{"formula": "HfSi2", "sg": "C2/c", "case": "Ni(Si) (next to 6 Hf and 2 Si), 1 in 20", "xc": "r2SCAN+rVV10", "DOS within ~0.4 eV of EF [states/eV per atom]": 0.238}
{"formula": "hexagonal B2Hf", "case": "Fe(Hf), 1 in 8", "xc": "TM", "remark": "doubtful: the run may have ended in a false, metastable or unconverged electronic or spin state", "DOS within ~0.4 eV of EF [states/eV per atom]": 0.269, "spin polarization around the Fermi energy [%]": 0.62, "total spin moment ms of the cell [μ_B]": 0.248, "largest local spin magnetic moment μ_spin [μ_B]": 0.209}
{"formula": "AlLa2Ru2", "sg": "Immm", "case": "La(Al)^0, 35-atom cell", "xc": "r2SCAN+rVV10", "DOS within ~0.4 eV of EF [states/eV per atom]": 0.611}
{"formula": "B2 RuV", "sg": "Pm-3m", "case": "Mo(Ru), 1 in 16", "xc": "r2SCAN+rVV10", "DOS within ~0.4 eV of EF [states/eV per atom]": 1.292}
{"formula": "Cu3Pt4", "sg": "R3", "xc": "HISS", "DOS within ~0.4 eV of EF [states/eV per atom]": 0.437}
{"formula": "CHfSZr", "sg": "P-6m2", "case": "F(S) (next to 6 Hf), 1 in 8", "xc": "MS0", "DOS within ~0.4 eV of EF [states/eV per atom]": 0.274}
{"formula": "Ti2MoRu", "sg": "P4/mmm", "case": "neutral Mo vacancy, 32-atom cell", "xc": "r2SCAN meta-GGA", "DOS within ~0.4 eV of EF [states/eV per atom]": 0.897}
{"formula": "S7SeTa2W2", "sg": "Cm", "case": "As(S) (site 7 of 7), 1 in 21", "xc": "DFT-LDA", "DOS within ~0.4 eV of EF [states/eV per atom]": 0.365}
{"formula": "BCo4La", "sg": "P6/mmm", "case": "Zr(La) (18-fold site), 1 in 6", "xc": "PBEsol+SOC", "DOS within ~0.4 eV of EF [states/eV per atom]": 1.146, "total spin moment ms of the cell [μ_B]": 18.34, "largest local spin magnetic moment μ_spin [μ_B]": 1.500, "maximum absolute site-resolved orbital moment m_orb [μ_B]": 0.124}
{"formula": "SnPtSe4", "sg": "P-3m1", "case": "Sb substituting for Se (site 4 of 4), 1 in 24", "xc": "HISS", "DOS within ~0.4 eV of EF [states/eV per atom]": 0.173}
{"formula": "C3Ga2Ti5", "sg": "R-3m", "case": "Ti(Ga)^0, 40-atom cell", "xc": "DFT (PBEsol)", "DOS within ~0.4 eV of EF [states/eV per atom]": 0.420}
{"formula": "Ca2RhZn3", "sg": "R-3m", "case": "V(Ca)^0, 24-atom cell", "xc": "DFT (PBEsol)", "DOS within ~0.4 eV of EF [states/eV per atom]": 0.520}
{"formula": "AgLa4Mg3", "sg": "P4/mmm", "case": "N(i)^0, 32-atom cell", "xc": "DFT (PBEsol)", "DOS within ~0.4 eV of EF [states/eV per atom]": 0.965}
{"formula": "B4HfZr", "sg": "P6/mmm", "case": "Ti(Zr), 1 in 4", "xc": "HSE06 hybrid DFT", "DOS within ~0.4 eV of EF [states/eV per atom]": 0.086}
{"formula": "AlAs2Hf6", "sg": "P-62m", "xc": "r2SCAN meta-GGA", "DOS within ~0.4 eV of EF [states/eV per atom]": 0.324, "arithmetic mean of the Voigt and Reuss shear moduli [GPa]": 74.91, "isotropic Young's modulus in the Voigt–Reuss–Hill (VRH) scheme [GPa]": 189.7, "single-crystal elastic constant C11 [GPa]": 243.5, "single-crystal elastic constant C12 [GPa]": 94.97, "single-crystal elastic constant C13 [GPa]": 90.66}
{"formula": "EuCuSb", "sg": "P63/mmc", "case": "neutral Cu-on-Sb antisite, 24-atom cell", "xc": "HSE06 hybrid DFT", "remark": "doubtful", "DOS within ~0.4 eV of EF [states/eV per atom]": 0.169}
{"formula": "La2Rh3Al", "sg": "R-3m", "xc": "OFR2", "DOS within ~0.4 eV of EF [states/eV per atom]": 0.440}
{"formula": "C6Hf2Ta3V", "sg": "P3m1", "case": "Ti(Hf) (site 2 of 2), 1 in 8", "xc": "OFR2", "DOS within ~0.4 eV of EF [states/eV per atom]": 0.294}
{"formula": "AgMn4Pd5", "sg": "P4/mmm", "case": "Fe(Mn) (next to 1 Ag, 5 Mn and 8 Pd), 12.5% Fe", "xc": "DFT (PBEsol)", "remark": "not the ground state", "DOS within ~0.4 eV of EF [states/eV per atom]": 0.538, "spin polarization around the Fermi energy [%]": -44.73, "total spin moment ms of the cell [μ_B]": 34.6, "largest local spin magnetic moment μ_spin [μ_B]": 3.969}
{"formula": "Co7Ir", "sg": "Fm-3m", "case": "Ni(Co) (next to 12 Co), 1 in 28", "xc": "TM", "DOS within ~0.4 eV of EF [states/eV per atom]": 1.145, "spin polarization around the Fermi energy [%]": -52.77, "total spin moment ms of the cell [μ_B]": 49.02, "largest local spin magnetic moment μ_spin [μ_B]": 1.870}
{"formula": "MoW3", "sg": "C2/m", "case": "V(W)^0 (site 3 of 3), 32-atom cell", "xc": "HSE03", "DOS within ~0.4 eV of EF [states/eV per atom]": 0.417}
{"formula": "S2Te2Zr5", "sg": "C2/m", "xc": "DFT (PBEsol)", "DOS within ~0.4 eV of EF [states/eV per atom]": 0.620, "mixing energy relative to Zr5Te4 and Zr5S4 in the I4/m structure [meV atom⁻¹]": -11.11}
{"formula": "C3N4Nb6Ta", "sg": "Cm", "case": "B(i)^0, 42-atom cell", "xc": "r2SCAN meta-GGA", "DOS within ~0.4 eV of EF [states/eV per atom]": 0.354}
{"formula": "Hf4PdPt", "sg": "P4/mmm", "case": "Ti(Hf) (next to 9 Hf, 1 Pd and 4 Pt), 12.5% Ti", "xc": "DFT (PBEsol)", "DOS within ~0.4 eV of EF [states/eV per atom]": 0.620}
{"formula": "CoGeIrMn", "sg": "F-43m", "case": "Sn(Ge), 25% Sn", "xc": "rVV10", "DOS within ~0.4 eV of EF [states/eV per atom]": 0.393, "spin polarization around the Fermi energy [%]": 47.89, "total spin moment ms of the cell [μ_B]": 20.02, "largest local spin magnetic moment μ_spin [μ_B]": 3.322}
{"formula": "Ag7Cu2", "sg": "C2/m", "case": "Cu(Ag)^0 (site 2 of 4), 27-atom cell", "xc": "r2SCAN meta-GGA", "remark": "doubtful", "DOS within ~0.4 eV of EF [states/eV per atom]": 0.250}
{"formula": "Mg2Pt9Sn", "sg": "P4/mmm", "case": "V(Pt)^0 (site 3 of 4), 24-atom cell", "xc": "r2SCAN meta-GGA", "DOS within ~0.4 eV of EF [states/eV per atom]": 0.671}
{"formula": "LaOs4Y", "sg": "F-43m", "case": "Sr(Y), 1 in 4", "xc": "r2SCAN meta-GGA", "DOS within ~0.4 eV of EF [states/eV per atom]": 1.022}
{"formula": "CN5Nb4Ta2", "sg": "Pmm2", "xc": "DFT (PBEsol)", "DOS within ~0.4 eV of EF [states/eV per atom]": 0.304}
{"formula": "Zr2NiSi3", "sg": "Fmmm", "case": "Ta substituting for Zr (next to 2 Ni and 10 Si), 1 in 8", "xc": "HSE12s+SOC", "DOS within ~0.4 eV of EF [states/eV per atom]": 0.220}
{"formula": "AlB2-type B2Sc", "sg": "P6/mmm", "xc": "SOGGA", "DOS within ~0.4 eV of EF [states/eV per atom]": 0.293}
{"formula": "La2O", "sg": "P4/mmm", "case": "P(O), 1 in 8", "xc": "BEEF-vdW", "DOS within ~0.4 eV of EF [states/eV per atom]": 0.960}